AgSbF4 (I41md) by r2SCAN shifted to the HSE06 gap -> refractive index at long wavelengths 1.69, electronic permittivity 2.86, refractive index at 589 nm 1.74, birefringence at long wavelengths 0.073, birefringence at 589 nm 0.088, Abbe number 21
BaPd2In2 (I4/mmm) by r2SCAN -> wavelength (dip in reflectance) 460 nm, reflectance (dip in reflectance) 27 %
CaLa3In4 (P4/mmm) by r2SCAN -> interband ε2 (3 eV) 10, interband ε2 (5 eV) 5.0
PbAcAgS3 (P2_1/m) by r2SCAN+rVV10 -> formation energy -1.28 eV/atom
Pt2Cu5Ga (Pbam) by r2SCAN -> mean interband ε2 from 800 to 2500 nm 53
YRh2GeSi (I4mm) by r2SCAN -> states at the Fermi level 0.47 per eV per atom
Sr3Pd3Al8 (Immm) by r2SCAN -> resistivity times mean free path along worst axis 32.6 ×10⁻¹⁶ Ω m²
Zr3PdPt2ZnAl2 (Amm2) by r2SCAN -> volume 17.6 Å³/atom
BaPd3Al2 (P6/mmm) by r2SCAN -> states at the Fermi level per eV per atom of its element (Ba 5d) 0.36, states at the Fermi level per eV per atom of its element (Pd 4d) 0.12, states at the Fermi level per eV per atom of its element (Al 3p) 0.28
La2Rh3In (R-3m) by r2SCAN -> volume 20.5 Å³/atom
Y2RuIn3 (P6_3/mmc) by r2SCAN -> nearest neighbours (Ru–In) 2.83 Å, nearest neighbours (Y–In) 3.26 Å
MgGa2TeS6 (C2/c) by r2SCAN -> quadrupole coupling size (Ga) 23.3 MHz, highest NQR line (Ga) 11.8 MHz, field gradient Vzz (Te) 17.0 ×10²¹ V/m², field gradient's asymmetry (Te) 0.73
Zr2Zn3In3 (Pmmm) by r2SCAN -> formation energy -0.37 eV/atom
BaPdAg2In4 (R-3m) by r2SCAN -> field gradient Vzz (Ba) -0.36 ×10²¹ V/m², field gradient's asymmetry (Ba) 0.00, quadrupole coupling size (Ba) 2.06 MHz, highest NQR line (Ba) 1.03 MHz, field gradient Vzz (Pd) -1.67 ×10²¹ V/m², field gradient's asymmetry (Pd) 0.00
LiRhF5 (C2/c) by r2SCAN -> magnetic moment 0.00 μB/atom
NbMoFe4 (F-43m) by r2SCAN -> states at the Fermi level 0.66 per eV per atom